DFT results

low-density a-InGaZnO₄ model with ρ = 5.24 g·cm⁻³, O atom (bonded to 2 In and 1 Ga at 1.95 to 2.16 Å), non-defective cell, melt-quench realization 7 by r2SCAN with semicore states (remark: such values missed their lab check; a learned potential made the glass) → quadrupole coupling C_Q of ¹⁷O 4.95 MHz